Calculated properties

When SbH4PO4F6 (C2/c) is calculated with r²SCAN+rVV10 shifted to the HSE06 gap, the refractive index at 589 nm (at 40° from a) is 1.46, the refractive index at 589 nm (along b) is 1.47 and the refractive index at 589 nm (at 45° from c) is 1.47.

We ran r²SCAN+rVV10 shifted to the HSE06 gap on C8H12O2 (P21) and found that its refractive index at 589 nm (at 25° from c) is 1.57, its refractive index at 589 nm (along b) is 1.65 and its refractive index at 589 nm (at 37° from a) is 1.84.

We ran r²SCAN+U+rVV10 shifted to the HSE06 gap on trigonal Na6Mn3Cl14 (P3, trigonal) and found that its refractive index at 589 nm (across c) is 1.82 and its refractive index at 589 nm (along c) is 1.77.

We ran r²SCAN shifted to the HSE06 gap on RbRhAs2O7 (P-1) and found that its refractive index at 589 nm (at 35° from c) is 1.92, its refractive index at 589 nm (at 39° from a) is 1.95 and its refractive index at 589 nm (at 33° from b) is 1.98.

We ran r²SCAN+rVV10 shifted to the HSE06 gap on trigonal RbHgRhCl6 (P312, trigonal) and found that its refractive index at 589 nm (across c) is 1.95 and its refractive index at 589 nm (along c) is 1.86.

When trigonal PbYSbI2 (P3m1, trigonal) is calculated with r²SCAN shifted to the HSE06 gap+SOC, the refractive index at 589 nm (across c) is 4.01 and the refractive index at 589 nm (along c) is 3.54.

We ran r²SCAN shifted to the HSE06 gap on orthorhombic CuMg3O4 (Cmmm, orthorhombic) and found that its refractive index at 589 nm (along a) is 1.86, its refractive index at 589 nm (along b) is 1.90 and its refractive index at 589 nm (along c) is 1.82.

We ran r²SCAN+U shifted to the HSE06 gap on monoclinic Fe6O5F7 (C2, monoclinic) and found that its refractive index at 589 nm (along b) is 1.93, its refractive index at 589 nm (along c) is 2.08 and its refractive index at 589 nm (along a) is 2.22.

When monoclinic BaFeF5 (C2/c, monoclinic) is calculated with r²SCAN+U shifted to the HSE06 gap, the refractive index at 589 nm (at 6° from c) is 1.55, the refractive index at 589 nm (nearly perpendicular to the bc plane) is 1.56 and the refractive index at 589 nm (along b) is 1.57.

We ran r²SCAN shifted to the HSE06 gap on KEu(SO4)2 (P-3m1) and found that its refractive index at 589 nm (across c) is 1.68 and its refractive index at 589 nm (along c) is 1.71.

We ran r²SCAN+rVV10 shifted to the HSE06 gap on Cd(H2PO4)2·2H2O (P21/c) and found that its refractive index at 589 nm (perpendicular to the bc plane) is 1.54, its refractive index at 589 nm (along b) is 1.58 and its refractive index at 589 nm (along c) is 1.59.

When monoclinic C12H8O2N4 (C2/m, monoclinic) is calculated with r²SCAN+rVV10 shifted to the HSE06 gap, the refractive index at 589 nm (along b) is 1.64, the refractive index at 589 nm (perpendicular to the bc plane) is 2.03 and the refractive index at 589 nm (along c) is 2.97.

When Ba4B2ON4 (Cmce) is calculated with r²SCAN shifted to the HSE06 gap, the refractive index at 589 nm (along a) is 2.06, the refractive index at 589 nm (along b) is 2.12 and the refractive index at 589 nm (along c) is 2.12.

We ran r²SCAN+rVV10 shifted to the HSE06 gap on NiGa2S4 (P-3m1) and found that its refractive index at 589 nm (across c) is 2.68 and its refractive index at 589 nm (along c) is 2.70.

We ran r²SCAN+rVV10 shifted to the HSE06 gap on tetragonal Ca3BiP (P4/mbm, tetragonal) and found that its refractive index at 589 nm (across c) is 3.91 and its refractive index at 589 nm (along c) is 4.09.

When monoclinic CaAg(SeO3)2 (C2/c, monoclinic) is calculated with r²SCAN shifted to the HSE06 gap, the refractive index at 589 nm (nearly perpendicular to the bc plane) is 2.50, the refractive index at 589 nm (at 7° from b) is 1.92 and the refractive index at 589 nm (at 10° from c) is 2.27.

We ran r²SCAN shifted to the HSE06 gap on triclinic Mg4TiN4 (P-1, triclinic) and found that its refractive index at 589 nm (at 38° from a) is 2.38, its refractive index at 589 nm (at 22° from b) is 2.39 and its refractive index at 589 nm (at 40° from c) is 2.48.

When monoclinic K2Co3(P2O7)2·2H2O (P21/c, monoclinic) is calculated with r²SCAN+U shifted to the HSE06 gap, the refractive index at 589 nm (along b) is 1.62, the refractive index at 589 nm (at 23° from c) is 1.62 and the refractive index at 589 nm (at 13° from a) is 1.63.

When monoclinic Sr6Bi3Sb (P21/c, monoclinic) is calculated with r²SCAN+rVV10 shifted to the HSE06 gap, the refractive index at 589 nm (along b) is 3.42, the refractive index at 589 nm (at 23° from a) is 3.68 and the refractive index at 589 nm (at 12° from c) is 3.87.

When LiFeP2O7 (P21) is calculated with r²SCAN+U shifted to the HSE06 gap, the refractive index at 589 nm (at 34° from c) is 1.69, the refractive index at 589 nm (along b) is 1.73 and the refractive index at 589 nm (at 15° from a) is 1.74.

When trigonal AgCrSe2 (P-3m1, trigonal) is calculated with r²SCAN shifted to the HSE06 gap, the refractive index at 589 nm (across c) is 3.75 and the refractive index at 589 nm (along c) is 3.81.

When CsDyMnCl6 (P312) is calculated with r²SCAN+U+rVV10 shifted to the HSE06 gap, the refractive index at 589 nm (across c) is 1.67 and the refractive index at 589 nm (along c) is 1.66.

When C15H16ClCuN3O2 (P-1) is calculated with r²SCAN+rVV10 shifted to the HSE06 gap, the refractive index at 589 nm (nearly perpendicular to the bc plane) is 1.58, the refractive index at 589 nm (at 37° from c) is 1.95 and the refractive index at 589 nm (at 43° from b) is 2.28.

Experiment gives Nb2O5 (B, C2/c) a refractive index of 2.64 (at 632.8 nm). We ran r²SCAN shifted to the HSE06 gap on M-Nb2O5 (I4/mmm) and found that its refractive index at 589 nm (across c) is 2.22 and its refractive index at 589 nm (along c) is 2.25.

When FrNa2NbO4 (I-42m) is calculated with r²SCAN shifted to the HSE06 gap, the refractive index at 589 nm (across c) is 1.78 and the refractive index at 589 nm (along c) is 1.80.

When rhombohedral Mn2InPaO6 (R3, rhombohedral) is calculated with r²SCAN+U shifted to the HSE06 gap, the refractive index at 589 nm (across c) is 2.09 and the refractive index at 589 nm (along c) is 2.05.

We ran r²SCAN shifted to the HSE06 gap on orthorhombic Cs2ZnGe2O6 (C2221, orthorhombic) and found that its refractive index at 589 nm (along a) is 1.73, its refractive index at 589 nm (along b) is 1.75 and its refractive index at 589 nm (along c) is 1.73.

When triclinic FeRu2(CO)6Cl6·8H2O (P-1, triclinic) is calculated with r²SCAN+U+rVV10 shifted to the HSE06 gap, the refractive index at 589 nm (at 34° from c) is 1.78, the refractive index at 589 nm (at 21° from b) is 1.81 and the refractive index at 589 nm (at 49° from a) is 1.85.

We ran r²SCAN+rVV10 shifted to the HSE06 gap on Sn2SeS (Pmn21) and found that its refractive index at 589 nm (along a) is 5.10, its refractive index at 589 nm (along b) is 5.52 and its refractive index at 589 nm (along c) is 4.40.

We ran r²SCAN+rVV10 shifted to the HSE06 gap on Ag5I4Cl (R3m) and found that its refractive index at 589 nm (across c) is 2.25 and its refractive index at 589 nm (along c) is 2.26.

We ran r²SCAN+U shifted to the HSE06 gap on monoclinic ZnV3(P2O7)2 (P21/c, monoclinic) and found that its refractive index at 589 nm (nearly perpendicular to the ab plane) is 1.78, its refractive index at 589 nm (at 6° from a) is 1.81 and its refractive index at 589 nm (along b) is 1.82.

We ran r²SCAN+U shifted to the HSE06 gap on monoclinic Li4CoSiO6 (C2, monoclinic) and found that its refractive index at 589 nm (at 6° from c) is 2.06, its refractive index at 589 nm (nearly perpendicular to the bc plane) is 2.35 and its refractive index at 589 nm (along b) is 2.41.